When Re in dilute solid solution in ReTa₄₈Si₁₅ (P1) is calculated with r²SCAN (remark: with the Re on Ta), the dopant solution energy is 0.01 eV, the dopant solution enthalpy ΔH_sol at the solid solubility limit is 1.04 eV, the volume change per dopant atom is -4.4 Å^3 and the solute-vacancy binding energy is 0.17 eV.
We ran r²SCAN on a dilute Ni solute in NiRu15Si16 (Fm-3m) (remark: with the Ni on Si) and found that its dopant solution energy is -0.53 eV, its dopant solution enthalpy ΔH_sol at the solid solubility limit is -0.25 eV and its volume change per dopant atom is -1.3 Å^3.
When a dilute Au solute in Ta48AuGe15 (P1) is calculated with r²SCAN, the dopant solution energy is 0.49 eV, the dopant solution enthalpy ΔH_sol at the solid solubility limit is 0.95 eV, the volume change per dopant atom is 4.8 Å^3 and the solute-vacancy binding energy is 0.16 eV.
We ran r²SCAN on Sb in dilute solid solution in Mo₁₅W₁₆Sb (Immm) (remark: with the Sb on W) and found that its dopant solution energy is 1.31 eV, its dopant solution enthalpy ΔH_sol at the solid solubility limit is 1.31 eV, its volume change per dopant atom is 3.6 Å^3 and its solute-vacancy binding energy is 1.01 eV.
We ran r²SCAN on Sb in dilute solid solution in Mo₂₆Sb (R3̄m) and found that its dopant solution energy is 0.59 eV, its dopant solution enthalpy ΔH_sol at the solid solubility limit is 0.59 eV, its volume change per dopant atom is 5.1 Å^3 and its solute-vacancy binding energy is 1.61 eV.
We ran r²SCAN on Ti in dilute solid solution in Al₇Cu₂₄Ti (Fm3̄m) (remark: with the Ti on Cu) and found that its dopant solution energy is -0.01 eV, its dopant solution enthalpy ΔH_sol at the solid solubility limit is 0.60 eV, its volume change per dopant atom is 6.5 Å^3 and its solute-vacancy binding energy is -0.24 eV.
We ran GGA-PBEsol on Cr in dilute solid solution in CrTa₁₁Ge₂₄ (C222) and found that its dopant solution energy is 0.34 eV, its dopant solution enthalpy ΔH_sol at the solid solubility limit is 0.56 eV, its volume change per dopant atom is -5.1 Å^3 and its solute-vacancy binding energy is 0.20 eV.
When Te in dilute solid solution in Ni₁₆Ge₁₅Te (Pm) is calculated with r²SCAN, the dopant solution energy is 0.90 eV, the dopant solution enthalpy ΔH_sol at the solid solubility limit is 1.08 eV, the volume change per dopant atom is 9.6 Å^3 and the solute-vacancy binding energy is 0.69 eV.
When Pu in dilute solid solution in PuY₇B₁₆ (P6/mmm) is calculated with r²SCAN, the dopant solution energy is 0.71 eV, the dopant solution enthalpy ΔH_sol at the solid solubility limit is 0.71 eV, the volume change per dopant atom is 0.6 Å^3 and the solute-vacancy binding energy is 0.13 eV.
We ran GGA-PBEsol on a dilute Mn solute in Nb15MnC16 (Im-3m) and found that its dopant solution energy is 1.38 eV, its dopant solution enthalpy ΔH_sol at the solid solubility limit is 1.58 eV, its volume change per dopant atom is -3.7 Å^3 and its solute-vacancy binding energy is 0.44 eV.